Calculated properties

Calculations on the protonolysis reaction MoO(OH)3Cl(g) + H2O(g) → MoO(OH)4(g) + HCl(g) with transition-state theory with Eckart tunneling on PBE0-D3(BJ)//ωB97X-D3(BJ) (remark: the same calculation in ωB97M-V missed its lab check on rates) yield a log10 of the high-pressure-limit rate constant (cm³ molecule⁻¹ s⁻¹) at 100 °C of -15.2, a log10 of the high-pressure-limit rate constant (cm³ molecule⁻¹ s⁻¹) at 200 °C of -14.7, a log10 of the high-pressure-limit rate constant (cm³ molecule⁻¹ s⁻¹) at 300 °C of -14.5 and a log10 of the high-pressure-limit rate constant (cm³ molecule⁻¹ s⁻¹) at 400 °C of -14.4.

Calculations on the mean spectrum of 8 random O atoms in In-Ga-O in the amorphous phase (In:Ga at. ratio 1:2) (defect-free, quenched sample 4, 1 eV broadening, energy scale calibrated to ZnO's measured peak) with LAK with a full core hole on r²SCAN geometries (remark: not checked against measurements; a learned potential made the glass) yield an O K-edge peak absorption cross section (single peak) of 1.01 Mb.

With HSE06 on r²SCAN+rVV10 geometries, we obtain for tin-doped 2H-MoS2 (P63/mmc) at a doping level of 7.7×10²⁰ atoms/cm³ (4.17% Mo-site substitution) (bulk layered crystal, periodic array of neutral dopants, at the undoped r2SCAN+rVV10 lattice, site symmetry mm2, no spin-orbit coupling) (remark: not checked against measurements) a calculated bandgap of the undoped material of 1.489 eV.

Calculations on a free-standing [110] NW (diameter 0.92 nm) of cubic triniobium aluminide (Pm-3n) (28 atoms per repeat, as Al7Nb21) with PBEsol + non-self-consistent spin-orbit coupling on rescaled r²SCAN geometries (remark: functionals differ widely on its moments; run without spin, though it may be magnetic) yield a Fermi-level DOS per atom of 0.983 states/(eV atom).

Calculations on an H atom (neighbours Zn at 1.64 Å (which has 2 O), Zn at 2.25 Å (4 O); nearest O at 2.83 and 2.85 Å) at an O vacancy holding one H (charge 0; as H on metal; the missing O was bonded to 4 Zn; nearest metals Zn at 1.9 Å, Zn at 2.0 Å, Zn at 2.1 Å, Zn at 2.4 Å and Zn at 3.6 Å) in amorphous Ga-Zn oxide (Ga:Zn = 1:5) with LAK on r²SCAN geometries (remark: a learned potential made the glass; this form is never the stable one in HSE06) yield a spin-up minus spin-down s-electron count in the atomic PAW sphere of 0.021 electrons.

Calculations on a C atom (bonded to 3 H and N; one of 4 alike) of intact adsorbed SiH2(NMe2)2 on (2×2) phase of fcc-site O on Ir(111) at 1/4 ML coverage (coverage 0.98 per nm²) with r²SCAN on r²SCAN+rVV10 geometries (remark: at best metastable, as a reacted form is lower) yield a C Bader charge (ground state) of 0.37 e, a Bader atomic charge q(C) in the core-hole final state, hole charge counted of -0.77 e, an adsorbate Bader electron gain in the core-hole state (overstates charge transfer) of 0.34 and a range of initial-state C 1s core-level shifts among like atoms (max − min) of 0.14 eV.

With r²SCAN-D4/SMD//B3LYP-D4, we obtain for Si–O bond cleavage in Si(OH)2F-OSiH3 (a cluster model of SiO2) by HF2⁻ in aqueous solution (no further explicit waters, etchant at 1 mol/L, associative path) (remark: this method missed its lab check; with so few waters the barrier may be far off) a Gibbs free energy of activation ΔG‡ at 25 °C for the greatest climb from the reactants or any previously reached minimum of 34.7 kJ mol⁻¹ and a log10 of the Eyring rate constant per bond (s⁻¹) at 25 °C and 1 M etchant of 6.7.

With r²SCAN-D4//ωB97X-D3(BJ), we obtain for the gas-phase oxidative addition Ru(chd)(CO)2 + HF → RuH(chd)F(CO)2 (chd: 1,3-cyclohexadiene) (remark: the same calculation in ωB97M-V missed its lab check on activation energies) a H(TS) − H(separated reactants) at 298 K on the singlet (S = 0) surface of 67.3 kJ mol⁻¹.